Calculated properties

oxygen vacancy near the a-Al2O3/a-InGaZnO4 interface, 2.0 Å into the amorphous Al2O3 from interface 1 by TASK (remark: one site in one model; one charge is only metastable; the defect moves or rebonds away from this site; a lower structure may be missing; the same calculation in HSE06 missed its lab check) → thermodynamic charge-state transition energy (+2/+1) measured from the valence band top of amorphous InGaZnO4 4.14 eV, thermodynamic charge-state transition energy (+2/0) measured from the valence band top of amorphous InGaZnO4 2.84 eV
surface reaction CCHCH2CHCCH2CH2CO* + O* ⟶ CCHCH2CHCCHCH2CO* + OH* on the Pt(111) slab by r²SCAN+rVV10//rev-vdW-DF2 (remark: not checked against measurements) → ΔrE for separately adsorbed species 0.02 eV
bare rutile TiO2(110), ordered monolayer of the carboxylic acid C12H24O2 (R-COOH → RCOO* + H*, R = undecyl, H* on a surface anion), 3.49 molecules per nm², 2 per cell by BEEF-vdW on rev-vdW-DF2 geometries (remark: not checked against measurements; sensitive to the slab's thickness) → reaction energy per molecule relative to the uncoated surface and gas-phase molecules (negative = favorable) -1.93 eV
the aqueous cleavage of the Ge-Si bond of GeH2(OH)-SiH3 (a cluster model of SiGe) by acid hydrolysis with H3O⁺, 3 further explicit waters, etchant at 1 mol/L, direct path with no adduct by LC-ωPBE-D3(BJ)/SMD//B3LYP-D4 (remark: this method missed its lab check; probably too high, as the hydronium must stay beside the bond) → Gibbs free energy of the reactant complex relative to the separated reactants at 25 °C 20.0 kJ/mol, ΔG‡ relative to separated reactants (Ge–O forming, Ge–Si breaking, 4 H transfers, 25 °C) 209.5 kJ/mol, Gibbs free energy of the product complex relative to the separated reactants at 25 °C 8.4 kJ/mol